At the PBE level, tetragonal Nb2SrBaO6 [P4/mmm] shows a volume of 13.7 Å³/atom.